DFT results

Within r2SCAN molecular dynamics, one impact of a neutral 50 eV Ar atom on bare Si(100), with buckled dimers (p(2×2)) (incident at 75° from the normal, on a line that passes 1.56 Å from Si at the top and 1.55 Å from Si 0.7 Å below the top, slab at 0 K, depths below the host's highest atom, negative above it) (remark: one trajectory, not a mean) is found to have a potential energy change at 0.8 fs of 0.00 eV, a potential energy change at 5 fs of 0.00 eV, a potential energy change at 9.2 fs of -0.01 eV, a potential energy change at 13.4 fs of -0.03 eV, a potential energy change at 17.6 fs of -0.04 eV and a potential energy change at 21.7 fs of 0.03 eV. A Zn atom (bonded to 4 O at 1.89 to 2.11 Å) in amorphous InGaZnO4 of low density (4.75 g/cm³) (defect-free, quenched sample 4) was studied in LAK on r2SCAN geometries (remark: such values missed their lab check; a learned potential made the glass), where its ⁶⁷Zn quadrupolar coupling constant C_Q equals -31.1 MHz. Within harmonic transition-state theory on RPBE//rev-vdW-DF2, the CH$_3$OH* + O* → CH$_3$O* + OH* step on the (110) surface of Mo is found to have a log10(k$_{rev}$/s⁻¹) at 300 °C, per site at unit coverages of 8.7. Within HSE06 on r2SCAN+rVV10 geometries, polar orthorhombic (Pca21) HfO2 with Ce on 6.25% of the cation sites ((001) film at 0% biaxial strain, one quasi-random Hf30Ce2O64 cell, uniform polarization reversal through the tetragonal structure) is found to have a calculated electronic band gap (at the transition state) of 4.2 eV. Within a collision-limit estimate on ωB97M(2)//PBE0-D3(BJ), the gas-phase reaction SnCl3(OSiMe3) → SnCl3 + OSiMe3 (remark: not checked against measurements) is found to have a log₁₀ of the upper-bound high-pressure-limit rate coefficient in s⁻¹ at 200 °C of -23.7, a log₁₀ of the upper-bound high-pressure-limit rate coefficient in s⁻¹ at 300 °C of -16.1 and a log₁₀ of the upper-bound high-pressure-limit rate coefficient in s⁻¹ at 400 °C of -10.8. Within transition-state theory on ωB97M-V//r2SCAN+rVV10, the reaction O-H* + MoOCl4 → O-MoCl4(OH)* (addition across a double bond) on hydroxylated α-cristobalite SiO$_2$(101) with 4.9 single silanols per nm² (1.63 nm² supercell) (remark: not checked against measurements; a higher saddle may lie on the way) is found to have a base-10 logarithm of the per-site rate (s⁻¹, per free site) of barrier crossing from the gas at 1 Torr and 100 °C of -3.6, a base-10 logarithm of the per-site rate (s⁻¹, per free site) of barrier crossing from the gas at 1 Torr and 200 °C of -2.8, a base-10 logarithm of the per-site rate (s⁻¹, per free site) of barrier crossing from the gas at 1 Torr and 300 °C of -2.3, a base-10 logarithm of the per-site rate (s⁻¹, per free site) of barrier crossing from the gas at 1 Torr and 400 °C of -1.9, a log10 k (s⁻¹) for barrier crossing from the adsorbed state, 100 °C of -3.2 and a log10 k (s⁻¹) for barrier crossing from the adsorbed state, 200 °C of 0.1. Within HSE06, boron replacing nitrogen (B$_{\mathrm{N}}$) in sinoite (Si$_2$ON$_2$) (chemical potentials referenced to the elemental phases) (remark: not checked against measurements) is found to have a ΔH$_f$ (E$_F$ = E$_{VBM}$ + E$_g$/2) of 5.30 eV, a preferred defect charge q with the electron chemical potential at mid-gap of -1 e, an E$_f$(q = +4, E$_F$ = E$_{VBM}$) of 3.03 eV, an E$_f$(q = +2, E$_F$ = E$_{VBM}$) of 4.03 eV, an E$_f$(q = 0, E$_F$ = E$_{VBM}$) of 5.43 eV and an E$_f$(q = -1, E$_F$ = E$_{VBM}$) of 8.60 eV. A tantalum interstitial defect (Ta$_{\mathrm{i}}$) in beta-Si$_3$N$_4$ (charge 0, spin 1/2, about S6 symmetry, nucleus: Si with 4 N at 1.74 to 1.76 Å, 2.76 Å from the atom with the most spin, mean of 6 alike) was studied in r2SCAN on HSE06 geometries (remark: the isotropic part lacks core polarization), where its ²⁹Si a$_{iso}$ equals 3.25 MHz and its axial spin-dipolar term b of the ²⁹Si A-tensor (A∥ = a$_{iso}$ + 2b) equals 0.49 MHz. The reaction Hf* + 4 F* + pyridine(g) → Hf vacancy + HfF4(py)(g) (py = pyridine) at a top Hf atom (originally bonded to 5 F and 1 O) on F-covered amorphous HfO$_2$ (6.7 F atoms/nm²) (1.19 nm² supercell) was studied in rev-vdW-DF2//r2SCAN+rVV10 (remark: not checked against measurements; one patch of a glass that a learned potential made; the surface is metastable, as it has a lower form), where its overall reaction energy per removed atom equals 2.35 eV. The reaction C6H13S* + H2O → HexSH + OH* at a full inhibitor layer of hexanethiol (bound by HexSH → C6H13S* + ½ H2; 6.1 per nm²) on bare Cu(111) (1.48 nm² cell) was studied in optB88-vdW//r2SCAN+rVV10 (remark: r2SCAN+rVV10 missed its lab check on layers' densities and losses), where its reaction energy from the separated reactants to the adsorbed products equals 1.14 eV, its reaction energy between isolated reactants and isolated products equals 2.02 eV and its gaseous product desorption energy equals 0.87 eV. Within r2SCAN+rVV10, polar orthorhombic HfO$_2$ (space group Pca2_1) with 3.12% of the cations replaced by Nb and 1.56% of the anions replaced by N (unstressed, one Hf$_{31}$NbO$_{63}$N SQS, uniform polarization inversion, SA-type oxygen displacement across the cation planes, Pbcm structure on the path) is found to have a transition-state volume per cation of 32.27 Å³ and a calculated electronic band gap (at the transition state) of 3.8 eV. The reaction Mo(cht)(CO)3 → Mo(cht)(CO)2* + CO (Mo(cht)(CO)3 = tricarbonyl(cycloheptatriene)molybdenum) at a full inhibitor layer of ethanol (bound by EtOH + OH* → C2H5O* + H2O; 5.4 per nm²) on a-Al$_2$O$_3$ slab with 7.2 surface OH per nm² (surface cell area 1.11 nm²) was studied in r2SCAN+rVV10 (remark: not checked against measurements; from a constrained structure, not a true saddle; one patch of a glass that a learned potential made; the slab has a lower form), where its transition-state level, with the zero of energy at the separated reactants equals 4.58 eV, its reaction barrier from the adsorbed state equals 5.26 eV and its TS energy on the inhibited surface relative to that on the uninhibited surface, each at its best site equals 4.39 eV.